Calculated properties

Task: estimate the r2SCAN result for a neutral vacancy on the Sn sublattice in rhombohedral SnGe6Si (R3, rhombohedral) (32-atom cell, μi = μi(pure element)).
Answer: formation energy 1.75 eV

Q: What does SCAN+rVV10 give for a neutral vacancy on the As sublattice (site 1 of 2) in rhombohedral La8As4PSe3 (R-3m, rhombohedral) (32-atom cell, μi = μi(pure element)) (remark: doubtful: it includes the strain energy of another functional's geometry)?
A: The formation energy is 4.25 eV.